{"formula": "TiS", "case": "(101̄0)-oriented film, around 8 angstroms thick, outermost sulfur swapped out for tellurium", "xc": "RPBE", "density of states N(E) averaged over approximately EF ± 0.2 eV [states/eV per atom]": 0.939, "near-EF spin polarization [%]": 22.19, "max. atomic spin moment ms [Bohr magnetons]": 0.529}
{"formula": "ZnPbCl6", "case": "sheet", "xc": "DFT-PBEsol", "electron affinity [eV]": 6.14}
{"formula": "PtPdNi₂Si₂", "sg": "P3m1, no. 156", "xc": "MACE-MPA-0 (machine-learned potential)", "remark": "without LO-TO splitting", "highest phonon wavenumber at q = 0 (without LO–TO splitting) [1/cm]": 347}
{"formula": "Pd5CdAs", "sg": "P4/mmm", "case": "neutral Cd interstitial, 28-atom cell, from the pure elements", "xc": "PET-OMAD-S (machine-learned potential)", "defect formation energy [eV]": 0.85}
{"formula": "Al₄P₃As", "sg": "P4̄m2, no. 115", "case": "point defect V_As×, biaxially strained by +1.5% in the (001) plane, cell of 32 atoms", "xc": "DFT-PBE", "remark": "doubtful", "calculated maximum bandgap in the neighbourhood of the Fermi energy [eV]": 0.943}
{"formula": "ZrGeO₄", "case": "(001)-oriented film, around 11 angstroms thick, outermost oxygen swapped out for selenium", "xc": "HSE06@PBE", "calculated direct gap Eg,dir [eV]": 1.658}
{"formula": "K4PCl", "sg": "R-3m", "case": "S substituting for P, 1 in 4", "xc": "DFT-PBEsol", "density of states N(E) averaged over approximately EF ± 0.4 eV [states/eV per atom]": 0.123}
{"formula": "TaMoSe₂Te₂", "sg": "P3m1, no. 156", "case": "at a (0001) biaxial strain of +1.2%", "xc": "LDA (VWN)", "density of states N(E) averaged over approximately EF ± 0.4 eV [states/eV per atom]": 0.420}
{"formula": "WTiS₄", "sg": "Imma, no. 74", "xc": "DFT-PBEsol", "average volume per atom [A^3/atom]": 17.6}
{"formula": "WN", "sg": "P63mc", "case": "(10-10) surface, 10.0 Å film", "xc": "RPBE", "remark": "doubtful: it includes the strain energy of another functional's geometry", "surface energy γ [J/m2]": 0.64}
{"formula": "HfZr₂CN₂(001) surface", "sg": "Immm, no. 71", "case": "t_film = 4.9 Å", "xc": "vdW-DF-cx", "remark": "doubtful: it includes the strain energy of another functional's geometry", "surface energy γ [J/m2]": 3.01}
{"formula": "LaYO3", "sg": "P1", "xc": "DFT-PBE", "a [Å]": 3.634, "lattice constant b [Å]": 7.494, "unit-cell parameter c [Å]": 8.919}
{"formula": "wurtzite AlN", "sg": "P63mc", "case": "(11-20) surface, 7.8 Å film", "xc": "HSE06@PBE", "electron affinity [eV]": 2.57, "expt.": "AlN (wurtzite, P63mc): electron affinity = 1.9 eV (298 K)"}
{"formula": "pyrite-type PdSe₂(111) surface", "case": "t_film = 3.6 Å", "xc": "DFT-PBEsol", "density of states N(E) averaged over approximately EF ± 0.2 eV [states/eV per atom]": 1.002}
{"formula": "In₃GaSb₄(010) surface", "sg": "Cm, no. 8", "case": "t_film = 9.3 Å", "xc": "DFT-PBE", "avg. NN distance rNN [Å]": 2.778, "slab thickness between the outermost nuclei [Å]": 7.776, "minimum atomic pair distance r_min [Å]": 2.679}
{"formula": "galaxite (MnAl₂O₄)", "case": "point defect V_O×, cell size N_atoms = 56", "xc": "DFT-r2SCAN", "average nearest-neighbor outward relaxation at the defect site [Å]": -0.072, "largest host-atom relaxation distance [Å]": 0.333}
{"formula": "CaPd₂As₂(100) surface", "sg": "I4/mmm, no. 139", "case": "t_film = 6.4 Å", "xc": "DFT-r2SCAN", "remark": "doubtful", "work function [eV]": 4.00}
{"formula": "NbVO₅(010) surface", "sg": "Cm, no. 8", "case": "t_film = 9.2 Å", "xc": "DFT-r2SCAN", "surface energy γ [J/m2]": 0.71}
{"formula": "Os₂P₂NCl", "sg": "Pc, no. 7", "xc": "DFT (LDA)", "remark": "without LO-TO splitting", "highest phonon wavenumber at q = 0 (without LO–TO splitting) [1/cm]": 572}
{"formula": "Ru₃Co(100) surface", "sg": "Imm2, no. 44", "case": "t_film = 4.0 Å", "xc": "PET-OMat-S (machine-learned potential)", "surface energy γ [J/m2]": 2.88}
{"formula": "SnSiO₄", "sg": "I4̄, no. 82", "xc": "HSE06@PBE", "calculated maximum bandgap in the neighbourhood of the Fermi energy [eV]": 5.081, "calculated E_LUMO − E_HOMO [eV]": 5.081}
{"formula": "Bi₆Te₅Se", "sg": "P3m1, no. 156", "case": "point defect V_Bi× (site 6 of 6), 36-atom cell, chemical potentials of the pure elements", "xc": "PBE+D3(BJ)", "defect formation energy [eV]": 1.59}
{"formula": "D03-ordered Fe₃Co", "xc": "MACE-MPA-0 (machine-learned potential)", "VRH shear modulus G [GPa]": 107.4, "E_VRH [GPa]": 275.2, "ΔE_mix vs. Im3̄m Fe and Im3̄m Co [meV per atom]": -45.88, "VRH Poisson's ratio": 0.281, "polycrystalline longitudinal elastic wave velocity vl [km s⁻¹]": 6.646, "transverse acoustic velocity vT in polycrystalline form [km s⁻¹]": 3.667}
{"formula": "Ag₅CuSn₂", "sg": "P2₁/m, no. 11", "case": "point defect Bi_Sn (next to 11 Ag and 1 Cu), 25% Bi substitution", "xc": "BLYP", "density of states N(E) averaged over approximately EF ± 0.4 eV [states/eV per atom]": 0.255}
{"formula": "ZrN", "sg": "P6₃/mmc, no. 194", "case": "point defect V_N×, supercell of 36 atoms, under nitrogen-rich conditions", "xc": "DFT-r2SCAN", "defect formation energy [eV]": 3.73}
{"formula": "Mo3NbS8", "sg": "P-6m2", "xc": "DFT (LDA)", "density of states N(E) averaged over approximately EF ± 0.4 eV [states/eV per atom]": 0.189}
{"formula": "MgTiO₃", "sg": "C2/m, no. 12", "case": "point defect N_O (3-fold site), 1-in-18 replacement", "xc": "DFT-PBE", "remark": "doubtful: it includes the strain energy of another functional's geometry", "substitution energy E_sub [eV]": 5.08}
{"formula": "orthorhombic ZnSiN₂(010) surface", "sg": "Pna2₁, no. 33", "case": "t_film = 9.5 Å", "xc": "DFT-PBE", "avg. NN distance rNN [Å]": 1.788, "slab thickness between the outermost nuclei [Å]": 8.342, "minimum atomic pair distance r_min [Å]": 1.657}
{"formula": "YSc₅N₆(100) surface", "sg": "C2/m, no. 12", "case": "t_film = 9.7 Å", "xc": "DFT-PBE", "surface energy γ [J/m2]": 2.58}
{"formula": "Hf2TiS6", "sg": "C2/m", "xc": "PBE+D3(BJ)", "E_form [eV/atom]": -1.59}
{"formula": "CaCd3C4O12", "sg": "P-1", "xc": "DFT-PBE", "remark": "doubtful: the cell and its end members may not have kept one structure", "mixing energy relative to CaCO₃ and CdCO₃ in the Pnma structure [meV per atom]": -1.574}
{"formula": "AgCuIn₆", "sg": "C2/m, no. 12", "xc": "DFT-PBEsol", "density of states N(E) averaged over approximately EF ± 0.2 eV [states/eV per atom]": 0.368}